Calculated properties

| compound | system | theory | mean bond length ⟨d(W–N)⟩ [Å] | min. intermol. N-H dist. [Å] | min. intermol. C-H dist. [Å] | shortest intermolecular carbon–carbon contact distance [Å] |
|---|---|---|---|---|---|---|
| solid W(C12H10N3)2(NtBu)2 (C12H10N3 has SMILES c1ccc(N=N[N-]c2ccccc2)cc1) | crystalline molecular solid, P-1 symmetry, primitive-cell Z = 2 | rev-vdW-DF2 | 2.079 | 2.40 | 2.60 | 3.20 |